Simulation summary

Formula & Space group & Case & Method & Energy of oxygen adsorption with the Heyd–Scuseria–Ernzerhof (HSE06) functional [eV] \\
\hline
Sc2GeSe & #166 & (10-14)-oriented surface & the study of adsorption in HSE06 (starting from r2SCAN's structures) & -0.663 \\